Calculated properties

[HSE06 on r²SCAN geometries] low-density amorphous InGaZnO4 (5.24 g/cm³), Zn atom (neighbours O at 1.89 and 1.95 Å; nearest metal Ga at 3.13 Å; 1.92 Å from the defect) with the most spin in its sphere at an O vacancy (charge +1; the missing O was bonded to 2 In and 1 Zn; nearest metals Zn at 1.9 Å, In at 2.3 Å, In at 2.5 Å, Ga at 3.1 Å and Ga at 3.8 Å) (remark: a learned potential made the glass; this form is never the stable one in HSE06): site-projected s spin magnetisation (PAW sphere) = 0.123 electrons, spin-up minus spin-down p occupancy of the atom's PAW sphere = 0.062 electrons, spin-up minus spin-down d occupation in the atom's PAW sphere = -0.001 electrons